First-principles data

Task: estimate the r2SCAN+rVV10 result for PbSnGePAs [P1].
Answer: mean atomic volume 26 Å³ per atom

Task: estimate the DFT (PBEsol) result for Nb6WSi [Pm-3] (on the lattice of V6WSi).
Answer: density of electronic states g(E) within roughly 0.2 eV on either side of the Fermi level 0.538 states/eV per atom, arithmetic mean of the Voigt and Reuss shear moduli 151.1 GPa, isotropic Young's modulus in the Voigt–Reuss–Hill (VRH) scheme 409.5 GPa, single-crystal elastic constant C11 771.2 GPa, single-crystal elastic constant C12 322.6 GPa and single-crystal elastic constant C44 115.4 GPa

Q: What does r2SCAN+D3(BJ) give for monoclinic tetrathiafulvalene (C6H4S4) (at a pressure of 1 GPa)?
A: The calculated electronic band gap is 1.3 eV.

Q: What does PBEsol+SOC give for NbSi2C3 [P3m1] (at a pressure of 6 GPa)?
A: The calculated electronic band gap is 0.0 eV.

Q: What does DFT (PBEsol) give for CaCr2O5 [P21/m] (remark: not the ground state)?
A: The density of electronic states g(E) within roughly 0.4 eV on either side of the Fermi level is 0.470 states/eV per atom, the spin polarization around the Fermi energy is 0.34 % and the maximum atom-resolved spin moment is 1.518 μ_B.

Task: estimate the HSE06 hybrid DFT result for InNbO4 (indium orthoniobate) [P2/c] (+1% uniaxial strain parallel to [010]).
Answer: calculated electronic band gap 4.8 eV

Q: What does DFT (PBEsol) give for HfAg3 [P4/nmm]?
A: The density of electronic states g(E) within roughly 0.2 eV on either side of the Fermi level is 0.458 states/eV per atom.

Q: What does N12 give for C2N2Se4 [P21/c]?
A: The average electron effective mass is 1.58 m_e.

Task: estimate the PET-OMat-S (machine-learned potential) result for GdNiSb2 [P4/nmm].
Answer: formation energy per atom -0.7 eV atom⁻¹

Task: estimate the MACE-MPA-0 (machine-learned potential) result for Ba2Pt2Au2BiAsSb2 [Pm].
Answer: formation energy per atom -0.7 eV atom⁻¹

Task: estimate the DFT (PBEsol) result for In3Cu2Co2Sb3 [P3m1] (remark: without LO-TO splitting).
Answer: maximum zone-center phonon frequency (no LO-TO splitting) 231 cm⁻¹

Task: estimate the DFT (PBEsol) result for BaRa2Ga3Si3H3 [R3].
Answer: formation energy per atom -0.4 eV atom⁻¹